Simulation summary

Task: estimate the transition-state theory on r2SCAN+rVV10 result for one HCl molecule in amorphous carbon-doped silicon oxide (SiCOH) with a methyl/Si molar ratio of two thirds (represented by Si27C18O45H54) (at the bottleneck of one simulation cell, centered 1.82 Å from the nearest atom of the unperturbed glass, shortest guest–host contact H···H 2.24 Å) (remark: not checked against measurements; the glass is a bond-switching model; a lower path may be missing; uncertain by an order of magnitude or more; a real film may be far more permeable).
Answer: log10 of that cell's dilute-gas permeability in mol/(m s Pa) at 200 °C -15.3 and log10 of that cell's dilute-gas permeability in mol/(m s Pa) at 400 °C -15.0

Q: What does transition-state theory on r2SCAN+rVV10 give for one N2 molecule in SiO2 glass (single-cell bottleneck in a ring containing 9 silicon and 9 oxygen atoms, center-to-nearest-atom distance 2.23 Å in the pristine glass, closest approach 2.60 Å between N and O) (remark: not checked against measurements; a learned potential made the glass; uncertain by an order of magnitude or more)?
A: The log10 of that cell's dilute-gas permeability in mol/(m s Pa) at 25 °C is -30.7, the log10 of that cell's dilute-gas permeability in mol/(m s Pa) at 200 °C is -25.0, the log10 of that cell's dilute-gas permeability in mol/(m s Pa) at 400 °C is -22.0 and the log10 of that cell's dilute-gas permeability in mol/(m s Pa) at 900 °C is -18.8.

Q: What does transition-state theory on r2SCAN+rVV10 give for one Kr atom in carbon-doped oxide (SiCOH) with one CH3 for every three Si (amorphous Si30C10O55H30 model) (at the diffusion-path bottleneck for a single cell, surrounding ring of 11 Si and 11 O, nearest atom of the undisturbed glass 1.21 Å from the centre, closest gas–glass pair Kr–H at 2.64 Å) (remark: not checked against measurements; the glass is a bond-switching model; uncertain by an order of magnitude or more; a real film may be far more permeable)?
A: The log10 of that cell's dilute-gas permeability in mol/(m s Pa) at 25 °C is -27.4, the log10 of that cell's dilute-gas permeability in mol/(m s Pa) at 200 °C is -22.5 and the log10 of that cell's dilute-gas permeability in mol/(m s Pa) at 400 °C is -20.0.

Task: estimate the transition-state theory on r2SCAN+rVV10 result for one HF molecule in hydrogenated amorphous silicon nitride (SiN:H) with 20% H (modelled as Si44N62H26) (at one cell's bottleneck, in a ring of 7 Si and 7 N atoms, centred 0.88 Å from the nearest atom of the undisturbed glass, closest contact H to H 1.09 Å) (remark: not checked against measurements; the glass is a bond-switching model; for the intact gas, which may also react with the glass; uncertain by an order of magnitude or more; a real film may be far more permeable).
Answer: log10 of that cell's dilute-gas permeability in mol/(m s Pa) at 200 °C -38.9 and log10 of that cell's dilute-gas permeability in mol/(m s Pa) at 400 °C -31.9

Task: estimate the transition-state theory on r2SCAN+rVV10 result for one CO2 molecule in amorphous SiO2 with one OH group to six Si (modelled as Si36O75H6) (remark: not checked against measurements; the glass is a bond-switching model; uncertain by an order of magnitude or more; a real film may be far more permeable; in some cells a lower path may be missing).
Answer: log10 P (P in mol m⁻¹ s⁻¹ Pa⁻¹, dilute gas, 200 °C, median of 5 cells) -20.9 and log10 P (P in mol m⁻¹ s⁻¹ Pa⁻¹, dilute gas, 400 °C, median of 5 cells) -19.2

Task: estimate the transition-state theory on r2SCAN+rVV10 result for one H2O molecule in hydrogenated amorphous silicon (a-Si:H) containing 10% hydrogen (H12Si108 supercell) (passing through the 16-membered silicon ring at one cell's bottleneck, centered 1.42 Å from the nearest atom of the glass before gas insertion, closest approach H to H 1.39 Å) (remark: not checked against measurements; a learned potential made the glass; may hold only below about 10^4 Pa; for the intact gas, which may also react with the glass; one of the path's saddles is unconfirmed, so the barrier may be too low; uncertain by an order of magnitude or more; a real film may be far more permeable).
Answer: log10 of that cell's dilute-gas permeability in mol/(m s Pa) at 25 °C -33.0

Q: What does transition-state theory on r2SCAN on r2SCAN+rVV10 geometries give for one Kr atom in organosilicate glass (SiCOH) with CH2 as a quarter of its bridges (modelled as Si32C16O48H32) (remark: not checked against measurements; the glass is a bond-switching model; uncertain by an order of magnitude or more; a real film may be far more permeable)?
A: The log10 P (P in mol m⁻¹ s⁻¹ Pa⁻¹, dilute gas, 200 °C, median of 5 cells) is -26.8 and the log10 P (P in mol m⁻¹ s⁻¹ Pa⁻¹, dilute gas, 400 °C, median of 5 cells) is -23.1.

Task: estimate the transition-state theory on r2SCAN+rVV10 result for one HCl molecule in organosilicate glass (SiCOH) with one methyl group to each Si (modelled as Si22C22O33H66) (at one cell's bottleneck, centred 1.94 Å from the nearest atom of the undisturbed glass, closest contact H to O 1.60 Å) (remark: not checked against measurements; the glass is a bond-switching model; may hold only below about 10^5 Pa; a lower path may be missing; uncertain by an order of magnitude or more; a real film may be far more permeable).
Answer: log10 of that cell's dilute-gas permeability in mol/(m s Pa) at 25 °C -21.5

Q: What does transition-state theory on r2SCAN+rVV10 give for one CH4 molecule in hydrogenated amorphous silicon carbonitride (a-SiCN:H, 39 at.% H, Si36N22C28H54 cell) (at the bottleneck of one simulation cell, centered 1.97 Å from the nearest atom of the unperturbed glass, shortest guest–host contact H···H 1.91 Å) (remark: not checked against measurements; the glass is a bond-switching model; one of the path's saddles is unconfirmed, so the barrier may be too low; uncertain by an order of magnitude or more; a real film may be far more permeable)?
A: The log10 of that cell's dilute-gas permeability in mol/(m s Pa) at 25 °C is -27.9, the log10 of that cell's dilute-gas permeability in mol/(m s Pa) at 200 °C is -23.2 and the log10 of that cell's dilute-gas permeability in mol/(m s Pa) at 400 °C is -20.8.

Task: estimate the transition-state theory on PBE0-D3(BJ) on r2SCAN+rVV10 geometries result for one H2 molecule in borosilicate glass with four B to 15 Si (modelled as Si30B8O72) (remark: not checked against measurements; the glass is a bond-switching model; uncertain by an order of magnitude or more; a real film may be far more permeable; in some cells one of the path's saddles is unconfirmed, so the barrier may be too low).
Answer: log10 P (P in mol m⁻¹ s⁻¹ Pa⁻¹, dilute gas, 25 °C, median of 5 cells) -20.1, log10 P (P in mol m⁻¹ s⁻¹ Pa⁻¹, dilute gas, 200 °C, median of 5 cells) -17.5, log10 P (P in mol m⁻¹ s⁻¹ Pa⁻¹, dilute gas, 400 °C, median of 5 cells) -16.1 and log10 P (P in mol m⁻¹ s⁻¹ Pa⁻¹, dilute gas, 900 °C, median of 5 cells) -14.6

Q: What does transition-state theory on r2SCAN+rVV10 give for one H2 molecule in BPSG (Si28B6P4O75 model, Si:B:P = 14:3:2) (at the limiting constriction of one cell, ringed by 5 Si, 1 B, 1 P and 7 O atoms, centre 2.27 Å from the nearest atom of the unperturbed matrix, nearest contact H–O at 2.39 Å) (remark: not checked against measurements; the glass is a bond-switching model; one of the path's saddles is unconfirmed, so the barrier may be too low; uncertain by an order of magnitude or more; a real film may be far more permeable)?
A: The log10 of that cell's dilute-gas permeability in mol/(m s Pa) at 25 °C is -17.3, the log10 of that cell's dilute-gas permeability in mol/(m s Pa) at 200 °C is -15.7, the log10 of that cell's dilute-gas permeability in mol/(m s Pa) at 400 °C is -14.9 and the log10 of that cell's dilute-gas permeability in mol/(m s Pa) at 900 °C is -13.9.

Q: What does transition-state theory on r2SCAN+rVV10 give for one He atom in hydrogenated amorphous silicon carbonitride (SiCN:H) with 21% H (modelled as Si46N32C26H28) (at one cell's bottleneck, in a ring of 9 Si, 5 C and 4 N atoms, centred 1.21 Å from the nearest atom of the undisturbed glass, closest contact He to H 1.74 Å) (remark: not checked against measurements; the glass is a bond-switching model; bonds of the glass change; uncertain by an order of magnitude or more; a real film may be far more permeable)?
A: The log10 of that cell's dilute-gas permeability in mol/(m s Pa) at 25 °C is -33.5, the log10 of that cell's dilute-gas permeability in mol/(m s Pa) at 200 °C is -26.0 and the log10 of that cell's dilute-gas permeability in mol/(m s Pa) at 400 °C is -22.3.

Q: What does transition-state theory on r2SCAN+rVV10 give for one He atom in Al3O3N glass (passing through one cell's bottleneck, a ring of 4 Al, 1 N and 3 O, centre 1.7 Å from the closest atom of the undisturbed matrix, closest approach of He to Al 1.87 Å) (remark: not checked against measurements; a learned potential made the glass; uncertain by an order of magnitude or more; a real film may be far more permeable)?
A: The log10 of that cell's dilute-gas permeability in mol/(m s Pa) at 25 °C is -46.3, the log10 of that cell's dilute-gas permeability in mol/(m s Pa) at 200 °C is -34.2 and the log10 of that cell's dilute-gas permeability in mol/(m s Pa) at 400 °C is -28.1.

Task: estimate the transition-state theory on r2SCAN+rVV10 result for one triplet O2 molecule in Si40O40N18C10H14 model of amorphous SiOCN with 11 at.% hydrogen (remark: not checked against measurements; the glass is a bond-switching model; the search can miss sites where the gas takes an electron or reacts; uncertain by an order of magnitude or more; a real film may be far more permeable; in some cells the barrier is only a lower bound for its path).
Answer: log10 P (P in mol m⁻¹ s⁻¹ Pa⁻¹, dilute gas, 25 °C, median of 5 cells) -23.5, log10 P (P in mol m⁻¹ s⁻¹ Pa⁻¹, dilute gas, 200 °C, median of 5 cells) -20.3 and log10 P (P in mol m⁻¹ s⁻¹ Pa⁻¹, dilute gas, 400 °C, median of 5 cells) -18.6

Task: estimate the transition-state theory on r2SCAN+rVV10 result for one HF molecule in sp²-bonded amorphous BN (at the migration bottleneck of one glass model, centred 1.84 Å from the nearest atom before gas insertion, tightest contact 1.88 Å from guest H to host N) (remark: not checked against measurements; the glass is a bond-switching model; for the intact gas, which may also react with the glass; the gas reacts beyond the saddle; uncertain by an order of magnitude or more; a real film may be far more permeable).
Answer: log10 of that cell's dilute-gas permeability in mol/(m s Pa) at 200 °C -39.2 and log10 of that cell's dilute-gas permeability in mol/(m s Pa) at 400 °C -31.9

Q: What does transition-state theory on r2SCAN+rVV10 give for one H2O molecule in hydrogenated amorphous carbon (a-C:H, 36 at.% H, C96H54 cell) (passing through the 26-membered carbon ring at one cell's bottleneck, centered 1.39 Å from the nearest atom of the glass before gas insertion, closest approach H to H 1.83 Å) (remark: not checked against measurements; the glass is a bond-switching model; for the intact gas, which may also react with the glass; uncertain by an order of magnitude or more; a real film may be far more permeable)?
A: The log10 of that cell's dilute-gas permeability in mol/(m s Pa) at 200 °C is -32.9 and the log10 of that cell's dilute-gas permeability in mol/(m s Pa) at 400 °C is -27.7.